Computed values

Compound	Space group	Case	Method	Remark	Surface energy γ [J/m^2]
Ag5Al2(10-11) surface	R-3m, No. 166	5.0 Å film	EAM (force field)	doubtful: the cells may differ in a second way, such as a distortion that only some of them made, so their differences needn't come from the stated change	1.05
Ga2HfTi2(100) surface	P4/mbm, No. 127	14.4 Å film	rev-vdW-DF2	doubtful: it includes the strain energy of another functional's geometry	2.24
Co5CuTi4(110) surface	P4/mmm, No. 123	8.4 Å film	PBEsol	-	2.09
Pt2AuSn4	R-3m	(0001) surface, 9.2 Å film	BEEF-vdW	doubtful: it includes the strain energy of another functional's geometry	0.69